Ni9PtFe2 (P4/mmm, no. 123), (001) in-plane biaxial strain of +1% by MACE-MPA-0 (machine-learned potential) -> elastic strain energy 1.855 meV per atom, average in-plane normal stress (+ tensile, − compressive) 2.494 GPa
Zn2SSe (R3m, no. 160), uniaxial strain ε = +2.25% along [1-100] by Stillinger-Weber (force field) -> elastic strain energy 2.811 meV per atom, stress along the uniaxial loading direction (positive for tension) 1.865 GPa
cubic perovskite ZrSrO3, (111) biaxial strain, ε∥ = +3%, ε⊥ = 0 by rigid-ion Morse (force field) -> elastic strain energy 30.50 meV per atom, average in-plane normal stress (+ tensile, − compressive) 10.53 GPa
Co2C (Pnnm, no. 58), +1.5% [001]/[010] shear strain by PET-MAD-S 1.6 (machine-learned potential) -> elastic strain energy 0.608 meV per atom, shear stress 1.453 GPa
MoTe2, isolated sheet, in-plane strain: +3%, biaxial by BLYP -> elastic strain energy 19.04 meV per atom, avg. in-plane σ2D (tension > 0) 2.491 N/m
rock-salt TiN, (110) in-plane biaxial strain of +2% by GFN1-xTB (tight binding) -> elastic strain energy 9.205 meV per atom, average in-plane normal stress (+ tensile, − compressive) 7.508 GPa
zinc-blende GaN (F-43m), +1.6% uniaxial strain along [001] by GFN1-xTB (tight binding) -> elastic strain energy 1.038 meV per atom, stress along the uniaxial loading direction (positive for tension) 1.611 GPa
Mg2SnSiAs4 (I-4), -3% biaxial strain in the (110) plane by PET-OMAD-S (machine-learned potential) -> elastic strain energy 12.46 meV per atom, average in-plane normal stress (+ tensile, − compressive) -2.552 GPa
TiZrMg4O8 (C2/m, no. 12), uniaxial strain ε = +3% along [001] by rigid-ion Morse (force field) -> elastic strain energy 7.375 meV per atom, stress along the uniaxial loading direction (positive for tension) 6.714 GPa
ScSn2BiO6 (Imm2), -1.5% biaxial strain in the (001) plane by PET-OMat-S+D3(BJ) (machine-learned potential) -> elastic strain energy 4.440 meV per atom, average in-plane normal stress (+ tensile, − compressive) -3.151 GPa
Al3GaN4 (P-43m, no. 215), (001) in-plane biaxial strain of -1.6% by PET-OMat-S (machine-learned potential) -> elastic strain energy 5.094 meV per atom, average in-plane normal stress (+ tensile, − compressive) -4.787 GPa
hcp Ru (P63/mmc), -1% biaxial strain in the (0001) plane by GFN1-xTB (tight binding) -> elastic strain energy 4.167 meV per atom, average in-plane normal stress (+ tensile, − compressive) -5.091 GPa
antifluorite Na2Te, uniaxial strain ε = +2.4% along [111] by SCAN (remark: doubtful: the cell may not be fully relaxed) -> elastic strain energy 2.654 meV per atom, stress along the uniaxial loading direction (positive for tension) 0.821 GPa
Ga6PAs2Sb3 (Pm, no. 6), uniaxial strain ε = +1.5% along [001] by r²SCAN+rVV10 -> elastic strain energy 2.067 meV per atom, stress along the uniaxial loading direction (positive for tension) 1.578 GPa
wurtzite InSb, (0001) in-plane biaxial strain of +2% by TPSS -> elastic strain energy 6.670 meV per atom, average in-plane normal stress (+ tensile, − compressive) 1.516 GPa
HfMoS4, sheet, +2.25% biaxial strain in its plane by MACE-MPA-0 (machine-learned potential) -> elastic strain energy 12.53 meV per atom, avg. in-plane σ2D (tension > 0) 2.649 N/m